PBE+rVV10L predicts that Ca2Ni5Zn5 (P-3m1) has a DOS near E_F (about ±0.4 eV) of 0.606 states/eV per atom.
r2SCAN predicts that Al substituting for Si (4-fold site) in ThRhSi3 (I4mm) (1 in 15) has a DOS near E_F (about ±0.4 eV) of 0.340 states/eV per atom.
PBE predicts that a P substitutional on N in Ti2CN (R-3m) (x_P = 14.3%) has a DOS near E_F (about ±0.4 eV) of 0.332 states/eV per atom.
PBEsol predicts that a neutral Mn vacancy in VMnB4 (Pmmm) (cell size N_atoms = 24) has a DOS near E_F (about ±0.4 eV) of 0.414 states/eV per atom, a DOS spin polarization near E_F of 6.20 %, a cell spin magnetic moment of 4.118 μB and a largest single-site spin moment (m_max) of 2.017 μB.
PBEsol predicts that WFeCo2Sb2 (Pmma) has a DOS near E_F (about ±0.4 eV) of 1.074 states/eV per atom, a DOS spin polarization near E_F of -32.37 % and a largest single-site spin moment (m_max) of 2.362 μB.
PBE gives B substituting for C (next to 6 W) in W2MoC3 (P-6m2) (1 in 12) a DOS near E_F (about ±0.4 eV) of 0.238 states/eV per atom.
rev-vdW-DF2 gives a Bi substitutional on Si (site 5 of 5) in Si5C3Ge2 (Cm) (on 1 of 15 sublattice sites) a DOS near E_F (about ±0.4 eV) of 0.149 states/eV per atom.
PBE predicts that PtMo3Te8 (Pmm2) has a DOS near E_F (about ±0.4 eV) of 0.391 states/eV per atom.
PBEsol gives a neutral N interstitial defect in Co (Fm-3m) (cell size N_atoms = 27) a DOS near E_F (about ±0.4 eV) of 1.127 states/eV per atom, a DOS spin polarization near E_F of -50.89 %, a cell spin magnetic moment of 39.56 μB and a largest single-site spin moment (m_max) of 1.683 μB.
r2SCAN predicts that a B substitutional on C in Ta3C2Si (P63/mmc) (x_B = 6.25%) has a DOS near E_F (about ±0.4 eV) of 0.417 states/eV per atom.
LDA gives a Zn substitutional on Si (14-fold site) in TiNbSi4 (F222) (x_Zn = 25%) a DOS near E_F (about ±0.4 eV) of 0.553 states/eV per atom.
PBEsol gives Ta4WC5 (Immm) a DOS near E_F (about ±0.4 eV) of 0.355 states/eV per atom.
r2SCAN gives a S substitutional on N in rock-salt ZrN (on 1 of 16 sublattice sites) a DOS near E_F (about ±0.4 eV) of 0.321 states/eV per atom.
RPBE gives C substituting for N (next to 1 Sc and 5 Ti) in ScTi3N4 (Cmmm) (12.5% C) a DOS near E_F (about ±0.4 eV) of 0.338 states/eV per atom.
PBE gives a Zn substitutional on Au in W2AuAl5 (P4/mmm) (on 1 of 4 sublattice sites) a DOS near E_F (about ±0.4 eV) of 0.261 states/eV per atom.
PBEsol gives RbFe2As2 (I4/mmm) a DOS near E_F (about ±0.4 eV) of 0.779 states/eV per atom, a DOS spin polarization near E_F of -55.58 % and a largest single-site spin moment (m_max) of 0.829 μB.